First-principles data

a single Bi adatom at a close-packed step of Ir(100) | RPBE (remark: the same calculation in r2SCAN+rVV10 missed its lab check on barriers) | hopping barrier on the upper terrace: 0.843 eV | hopping barrier along the step's foot: 0.479 eV | barrier for descending the step by a hop, from its upper edge: 1.095 eV | Ehrlich-Schwoebel barrier by a hop (descent saddle less terrace saddle): 0.221 eV
one Pt adatom at the triangular-microfaceted B step of the Os(0001) surface | r2SCAN+rVV10 (remark: this method missed its lab check on barriers) | hopping barrier on the upper terrace: 0.410 eV | hopping barrier along the step's foot: 0.747 eV | barrier for descending the step by a hop, from its upper edge: 0.272 eV | Ehrlich-Schwoebel barrier by a hop (descent saddle less terrace saddle): -0.202 eV
single Ni adatom at a close-packed step on vicinal Al(100) | RPBE (remark: the same calculation in r2SCAN+rVV10 missed its lab check on barriers; the adatom is metastable, as it's lower once it enters or rearranges the surface; it may sink or react before it hops) | hopping barrier on the upper terrace: 1.518 eV | hopping barrier along the step's foot: 0.750 eV | barrier for descending the step by a hop, from its upper edge: 0.628 eV | Ehrlich-Schwoebel barrier by a hop (descent saddle less terrace saddle): -0.837 eV | barrier for descending the step by exchange, from its upper edge: 0.486 eV | Ehrlich-Schwoebel barrier by exchange (descent saddle less terrace saddle): -0.979 eV
one In adatom at the triangular-microfaceted B step of the Ru(0001) surface | RPBE (remark: the same calculation in r2SCAN+rVV10 missed its lab check on barriers) | hopping barrier on the upper terrace: 0.052 eV | hopping barrier along the step's foot: 0.239 eV | barrier for descending the step by a hop, from its upper edge: 0.313 eV | Ehrlich-Schwoebel barrier by a hop (descent saddle less terrace saddle): 0.342 eV
single Cu adatom at a close-packed step on vicinal Nb(110) | r2SCAN+rVV10 (remark: this method missed its lab check on barriers; the program warned about an electronic state; the slab's magnetism may be an artefact) | hopping barrier on the upper terrace: 0.287 eV | hopping barrier along the step's foot: 0.343 eV | barrier for descending the step by a hop, from its upper edge: 0.649 eV | barrier for descending the step by exchange, from its upper edge: 0.708 eV
single Pd adatom at a close-packed step on vicinal V(110) | DFT (PBEsol) (remark: the same calculation in r2SCAN+rVV10 missed its lab check on barriers) | hopping barrier on the upper terrace: 0.346 eV | hopping barrier along the step's foot: 0.365 eV | barrier for descending the step by a hop, from its upper edge: 1.149 eV | Ehrlich-Schwoebel barrier by a hop (descent saddle less terrace saddle): 0.929 eV | barrier for descending the step by exchange, from its upper edge: 0.490 eV | Ehrlich-Schwoebel barrier by exchange (descent saddle less terrace saddle): 0.270 eV